Computed values

| Crystal | Symmetry | System | Functional | Remark | Result |
|---|---|---|---|---|---|
| strontium-intercalated graphite (SrC6) | - | - | r2SCAN | - | density 3.32 g/cm³; energy above competing phases -20 meV/atom; cohesive energy 6.86 eV/atom; states at Fermi level 0.23 per eV per atom |
| trigonal Ba5Cr5O14 | P-3m1, no. 164 | - | r2SCAN+U | - | density 5.71 g/cm³ |
| U5Si3O | P63/mcm | - | r2SCAN | - | largest atomic moment 2.06 μB; magnetisation 0.15 T; size of the spin polarisation at Fermi level 22 % |
| CsBiF6 | F-43m | - | r2SCAN | - | net magnetic moment 0.00 μB per atom |
| trigonal Mg2Al2Se5 | P-3m1, no. 164 | - | HSE06 | - | computed least direct gap 2.14 eV |
| triclinic Y6OsI10 | P-1, no. 2 | - | r2SCAN+rVV10 | - | net magnetic moment 0.00 μB per atom |
| trigonal AgGaP2S6 | P-31c, no. 163 | - | r2SCAN+rVV10 | - | net magnetic moment 0.00 μB per atom |
| cubic Fe2WGe | Fm-3m, no. 225 | - | PBE | - | density 12.00 g/cm³; energy above competing phases 154 meV/atom; cohesive energy 5.42 eV/atom; states at Fermi level 0.60 per eV per atom |
| hexagonal ordered BaZr0.5Ti0.5S3 | P63mc, no. 186 | - | r2SCAN+rVV10 | - | net magnetic moment 0.00 μB per atom |
| tetragonal Cl2O | I41/amd, no. 141 | - | rev-vdW-DF2 | - | formation energy 0.07 eV per atom |
| rhombohedral Ba4Gd4Th12As19 | R3m, no. 160 | - | r2SCAN+rVV10 | the magnetic order is undecided | net magnetic moment 0.36 μB per atom |
| TiIrP | Pnma | no spin | r2SCAN | - | bulk modulus 245 GPa |